Computed values

Compound; Symmetry; Case; Theory; Remark; Result
zinc-blende AlP; F-43m; Co on Al's site; r2SCAN; -; "cobalt Bader net charge at a total defect charge of +1 0.48 e; cobalt Bader net charge at a total defect charge of 0 0.57 e; cobalt Bader net charge at a total defect charge of -1 0.63 e"
Ge-doped wurtzite Zn0.67Mg0.33O with Ge on 2.08% of cation sites and charge-compensating vacancies on 2.08% of cation sites; -; zero pressure, one Zn30Mg16GeO48 SQS; r2SCAN; not checked against measurements; "clamped static relative permittivity perpendicular to the c axis 7.50; εzz (static, z ∥ c) at constant strain 8.61"
bixbyite In2O3; Ia-3; V_O-mediated Cl_O diffusion, path: the lowest for long-range travel, charge +3; HSE06; not checked against measurements; migration energy 2.06 eV
the gas-phase protolysis MoOCl4 + H2O2 → MoO(OOH)Cl3 + HCl; -; -; transition-state theory with Eckart tunneling on PW6B95-D3(BJ)//ωB97X-D3(BJ); the same calculation in ωB97M-V missed its lab check on rates; "log10(k∞/cm³ molecule⁻¹ s⁻¹) at 100 °C -18.3; log10(k∞/cm³ molecule⁻¹ s⁻¹) at 200 °C -17.5; log10(k∞/cm³ molecule⁻¹ s⁻¹) at 300 °C -16.9; log10(k∞/cm³ molecule⁻¹ s⁻¹) at 400 °C -16.4"
α-cristobalite SiO2(101) with 4.9 single silanols per nm²; -; "Ta atom (in C2H5Cl3Ta; bonded to C and 3 Cl, and to 2 O of the surface) of the adsorbed product of the step O-TaCl4* + BEt3 → O-TaEtCl3* + BEt2Cl (earlier: TaCl5 binds at O-H and loses Cl as HCl), coverage 0.61 per nm²"; r2SCAN ΔSCF on r2SCAN+rVV10 geometries; "not checked against measurements; the product may have lower forms; less sure for a transition metal in a compound"; "XPS chemical shift of Ta 4f7/2 vs. Ta bonded to 5 Cl in TaCl5(g) -1.16 eV; initial-state contribution to the tantalum 4f7/2 chemical shift from tantalum with 5 bonded chlorine neighbours in TaCl5 vapour -0.50 eV; final-state contribution to the Ta 4f7/2 core-level shift relative to Ta bonded to 5 Cl in gas-phase TaCl5 -0.66 eV"
an isolated pair of neutral Xe and Cs atoms; -; lowest electronic state found, relative to the separate atoms; scalar-relativistic Hartree-Fock; not checked against measurements; "interaction energy ΔE_int at 3.75 Å 0.212 eV; interaction energy ΔE_int at 4 Å 0.138 eV"
H2O* dissociation into OH* and H* on the Si-terminated (112) surface of tetragonal MoSi2 with 14.5 preadsorbed O atoms per nm²; -; surface cell area 1.24 nm²; rev-vdW-DF2; "the layer has a lower arrangement that the search missed; the barrier may be too high, as the path starts above the reactants' lowest state; the surface itself rearranges; the layer rearranges into a higher form than its reference, and a lower one may exist; may include a further rebuilding of the surface"; "O-H bond length in the transition state (breaking bond) 1.18 Å; magnitude of the imaginary vibrational wavenumber at the saddle point, slab kept rigid 973 cm⁻¹; net Bader charge of the adsorbate at the transition state -0.31 e; ΔZPE‡ (forward) -0.17 eV"
bare α-Al2O3 (0001) substrate; -; "C atom (bonded to 3 H and N; one of 2 alike) of intact adsorbed SiMe3(NMe2), at a coverage of 0.73/nm²"; PBEsol ΔSCF on r2SCAN+rVV10 geometries; its lab check passed, but had no case like this; binding energy Eb of the carbon 1s level with respect to the vacuum level of the surface without adsorbates (calibrated to one measured line) 291.00 eV
wet-etch step in which HCl in water breaks the Sc-O bond of the Sc2O3 cluster model Sc(OH)2(H2O)-OSc(OH)2(H2O); -; 1 M pre-complexed etchant, +3 explicit H2O, new metal-ligand bond forms first; ωB97M-V/C-PCM//B3LYP-D4; "this method missed its lab check; the change with temperature is unreliable; the metal has fewer neighbors than in many solids, so may react far more easily than its film; the metal may hold too few waters; ωB97M-V's barriers on metals are below measured ones; forms with a further bridge, which can be much lower, were left out"; log₁₀(k_TST/s⁻¹) per bond (80 °C, [preassociated etchant] = 1 M) 0.3
one Cl2 molecule on a substrate-free single-layer h-BN nanosheet with a triangular N-centered tetravacancy lined by 6 O atoms in place of the original rim atoms; -; at the vdW adsorption minimum; r2SCAN+rVV10; -; "center-of-mass distance from the midplane of the sheet 2.61 Å; COM-to-defect-center distance projected onto the sheet plane 0.53 Å; acute angle between the molecule's axis and the sheet's normal 53 degrees; Bader charge q of the molecule -0.01 e; minimum Cl(molecule)–O(membrane) separation 3.07 Å; minimum Cl(molecule)–B(membrane) separation 3.44 Å"
activated complex for fluorine diffusion into the (111) face of Al3Sc terminated by aluminum and scandium; -; F coverage 1.1 atoms/nm², between the most stable subsurface sites at depths of up to 2.15 Å and 2.15–4.3 Å; rev-vdW-DF2; -; "vibrational wavenumber of F in the frozen host (lower of two modes normal to the path) 267 cm⁻¹; F vibrational frequency (higher of two transverse modes, frozen lattice) 351 cm⁻¹"
*CCHCHC → *CCHCC + *H over Mo(110); -; -; harmonic transition-state theory on rev-vdW-DF2; this method missed its lab check on barriers; "lg(k_fwd/s⁻¹) at 200 °C 3.9; lg(k_fwd/s⁻¹) at 300 °C 5.5; lg(k_fwd/s⁻¹) at 400 °C 6.6; log10 of the reverse reaction rate per site in s⁻¹ at unit coverages and 300 °C 4.2"
Pca2_1 ZrO2 (101) slab in vacuum (8 cation layers); -; biaxially strained by -1.5%, positive and negative faces capped with OH⁻ and H⁺ respectively, 1 of each per 36 Å² cell, polar axis [001]; LDA on r2SCAN+rVV10 geometries; not checked against measurements; "γ_surf (mean of both faces, relative to the equally strained crystal and free H2O at 0 K) 1.26 J m⁻²; energy relative to the bulk monoclinic (P21/c) phase without strain and free H2O at 0 K 388.2 meV per cation; bulk energy change from the unstrained monoclinic (P21/c) phase to the parent crystal at the slab's strain 35.7 meV per cation"
interstitial molecular O2 in amorphous gallium zinc oxide (Ga:Zn = 1:5); -; relative to O2 in the gas phase, for EF at the conduction band minimum; HSE06; "a learned potential made the glass; not checked against measurements, and a related check on crystals missed; without dispersion"; "standard deviation of the defect formation energy over void-adjacent sites (q = 0) 0.33 eV; standard deviation of the defect formation energy over void-adjacent sites (q = -1) 0.40 eV; standard deviation of the defect formation energy over void-adjacent sites (q = -2) 0.36 eV"
Si(111) with one F bonded to every outermost Si atom; -; etch step (*Si)3Si• + C2F6(g) → (*Si)3SiF + CF3(CF2)(g) (the dangling bond taking F from C2F6), 1.15 nm² surface cell; r2SCAN+rVV10; -; "ΔZPE of activation from the adsorbed state -0.07 eV; ZPE correction to ETS (referenced to separated reactants) -0.06 eV; ZPE correction to the adsorption energy before reaction 0.01 eV; ZPE(separated products) − ZPE(separated reactants) -0.05 eV"
low-density a-InGaZnO4 model with ρ = 5.53 g·cm⁻³; -; "O atom (bonded to 3 In; 3.80 Å from the defect) at an O vacancy holding two H (charge +2; as one H on metal and a hydroxyl; the missing O was bonded to 1 In, 1 Ga and 1 Zn; nearest metals Zn at 1.9 Å, In at 2.1 Å, Ga at 2.7 Å, Zn at 3.4 Å and Zn at 3.4 Å)"; r2SCAN; "such values missed their lab check; a learned potential made the glass"; "NQCC C_Q for ¹⁷O 4.41 MHz; asymmetry parameter of the nuclear quadrupole interaction 0.35"
Ti-doped wurtzite GaN with Ti on 12.5% of cation sites and charge-compensating vacancies on 4.17% of cation sites; -; zero pressure, one Ga40Ti6N48 SQS; PBEsol; the same calculation in r2SCAN+rVV10 missed its lab check; "ε∞ (E ⊥ c) 6.14; high-frequency dielectric constant parallel to the c axis 6.32"
Cu; Fm-3m; substitutional Ru atom; r2SCAN + defect scattering theory; -; Δρ0/c in the dilute limit 9.14 μΩ cm per at.%
InP; F-43m; ordered alloy with Ga on 1 of 8 In sites, neutral In7GaP8 cell of symmetry F-43m, in shear on (111) along [11-2], other stresses relaxed; RPBE; -; "true (Cauchy) shear stress when sheared by 1.4% 0.35 GPa; true (Cauchy) shear stress when sheared by 3.5% 0.86 GPa; true (Cauchy) shear stress when sheared by 7% 1.62 GPa; true (Cauchy) shear stress when sheared by 10.5% 2.28 GPa; true (Cauchy) shear stress when sheared by 14% 2.83 GPa; true (Cauchy) shear stress when sheared by 17.5% 3.30 GPa"
gaseous BF(OH); -; name: fluoro(hydroxo)boron; ωB97M-V//ωB97X-D3(BJ); not checked against measurements; "IP_vert 9.20 eV; adiabatic ionisation potential (AIP) 7.48 eV; EA_vert 0.54 eV; AEA 0.86 eV; VDE of the anion 1.22 eV"
vacant N site near the junction of Si2N2O with the (001) surface of Si; -; 0.4 Å into the Si from interface 2, at a site bonded to 3 Si; TASK; "one site in one model; the same calculation in HSE06 missed its lab check"; defect effective U parameter centered on charge state 0 -0.20 eV
amorphous HfO2 on single-layer MoS2; -; "Hf atom (bonded to 8 O at 2.06 to 2.30 Å; 5.6 Å into the amorphous HfO2 from the interface) in a stack"; HSE06 on HSE06+D3(BJ) geometries; one small model of the interface; Hf IAO charge (ground state) 1.53 e
single gas-phase pair of neutral Li and Cu atoms; -; Φ = V/VC, with VC the bare-nucleus Coulomb repulsion, lowest electronic state found; scalar-relativistic r2SCAN; not checked against measurements; "screening function Φ(R = 0.07 Å) 0.597; screening function Φ(R = 0.1 Å) 0.500; screening function Φ(R = 0.125 Å) 0.437; screening function Φ(R = 0.15 Å) 0.383; screening function Φ(R = 0.2 Å) 0.294; screening function Φ(R = 0.25 Å) 0.225"
H2Se/Ge(100) adsorption system, bare p(2×2) substrate with buckled dimers; -; coverage 0.78 per nm², reacted: split into SeH (on Ge) and H (on Ge), 1 Se-H bond opened; RPBE-D3//r2SCAN+rVV10; "the same calculation in r2SCAN+rVV10 missed its lab check; other products may be lower"; energy of reactive adsorption from the gas phase, negative for exothermic adsorption -1.38 eV